Calculated properties

crystal  space group  system  theory  net spin moment [μB/atom]
Br₂Cl₄CsOsRb  I4̄m2, no. 119  -  DFT-LDA  0.23
CoCuSn  I4mm, no. 107  P = 8 GPa  DFT (PBEsol)  0.21